Simulation summary

## CuZnO₂ (space group #166), at 12 GPa
HSE06 results
maximum spin magnetic moment on a single atom: 0.635 Bohr magnetons

## PtCoGeSi (space group #31)
MACE-MPA-0 (machine-learned potential) results
frequency of the lowest Γ-point optical mode (negative values denote imaginary frequencies): 70.17 cm^-1

## LuBiAl₂O₆ (space group #123), at 7.5 GPa
revPBE results
calculated direct band gap: 3.160 eV

## Na₂Li₆CrO₆ (space group #185)
PBE+U results
mean atomic volume: 11.0 Å³/atom